| formula | symmetry | system | measured | method | remark | result |
|---|---|---|---|---|---|---|
| BeZnSeTe | P3m1 | Al substituting for Be, 1 in 9 | - | GGA-PBE | - | calculated largest E_g near the Fermi energy 1.290 eV; calculated gap between the highest occupied and lowest unoccupied levels 0.000 eV |
| GaTiCl₆ | - | Cl(Ga)⁰ defect in a sheet, 32-atom host supercell | - | GGA-PBE | doubtful: the moment doesn't fit the electron count, so bands are partly filled on this k-mesh | calculated largest E_g near the Fermi energy 1.145 eV; calculated gap between the highest occupied and lowest unoccupied levels 0.000 eV |
| Al₂GaInO₆ | R3 | N(O) defect (site 1 of 2), with 16.7% nitrogen | - | PBE0@PBE | doubtful | calculated largest E_g near the Fermi energy 2.393 eV |
| CdY₂S₄ | I4₁/amd | Tl(Cd) defect, 1 of 4 replaced | - | GGA-PBEsol | - | calculated largest E_g near the Fermi energy 0.216 eV; calculated gap between the highest occupied and lowest unoccupied levels 0.000 eV |
| GeSi9 | R3m | Al substituting for Si (site 9 of 9), 1 in 36 | - | r²SCAN | - | calculated largest E_g near the Fermi energy 0.555 eV; calculated gap between the highest occupied and lowest unoccupied levels 0.000 eV |
| SnPS3 | Pc | - | - | LAK | - | calculated largest E_g near the Fermi energy 2.391 eV; calculated gap between the highest occupied and lowest unoccupied levels 2.391 eV |
| rhombohedral GeSe | R3m | - | GeSe (orthorhombic distorted rocksalt, Pnma): band gap = 1.1 eV | rev-vdW-DF2 | - | calculated largest E_g near the Fermi energy 0.315 eV; calculated gap between the highest occupied and lowest unoccupied levels 0.315 eV |
| monoclinic NbYO₄ | - | Ta(Nb) defect, 1 of 4 replaced | undoped NbYO4 (C2/c): optical gap = 4.4 eV (luminescence excitation spectrum) | HSE06@PBE | - | calculated largest E_g near the Fermi energy 5.662 eV; calculated gap between the highest occupied and lowest unoccupied levels 5.662 eV |